Calculated properties

When the (010) facet of AlGa$_2$N$_3$ (Imm2) (thickness t = 14.3 Å) is calculated with revPBE, the electron affinity is 3.66 eV.
When a film, in (101) orientation, of MgLiN (approximately 12 Å thick, with Ag on the outermost Li sites) is calculated with DFT-PBEsol, the electron affinity is 3.10 eV.
When the (010) surface of MgCdZnO3 (Cm) (5.0 Å film) is calculated with DFT-PBEsol, the electron affinity is 4.05 eV.
When the (11-20) facet of ZnCdMg$_2$O$_4$ (P3m1) (thickness t = 6.6 Å) is calculated with PBE0@PBE, the electron affinity is 3.24 eV.